Computed values

## reaction Si3H8* → SiH3SiH2* + SiH3* on Ru/Si-terminated CsCl-type RuSi(110) precovered with 6.2 CO per nm², simulation cell of 0.97 nm² in the surface plane
RPBE//rev-vdW-DF2 results
remark: the barrier may be too high, as the path starts above the reactants' lowest state; the saddle has no imaginary mode on a rigid slab; the surface itself rearranges
reverse activation barrier from the separately adsorbed products: 2.02 eV
energy of the transition state relative to the gas-phase reactant: 1.59 eV